{"formula": "Ge(100)-(2×1), with one OH and one H on each dimer, and every OH on the same side of the row, after replacing 2.3 OH per nm² by Cl", "case": "1.28 nm² cell", "xc": "r2SCAN+rVV10", "remark": "from a provisional projection", "mean ICOHP for Cl-Ge pairs where the added Cl binds to 1 Ge [eV]": -6.19, "mean BO(Cl–Ge) by ICOBI, added Cl bonded to 1 Ge": 0.87}